First-principles data

| compound | case | method | remark | ν̃_harm [cm⁻¹] |
|---|---|---|---|---|
| OH-terminated α-cristobalite SiO2(101) with 4.9 single Si-OH groups per nm² | band of the O-H stretch of OH bonded to Si (one mode per cell) at the reacting site after the step O-SiMe3* + AlCl3 → O-AlCl2* + SiMe3Cl (earlier: SiMe3(NMe2) binds at O-H and loses NMe2 as HNMe2), supercell cross-section 1.6 nm² | PBEsol | such values missed their lab check in r2SCAN+rVV10; the product may have lower forms | 3658 |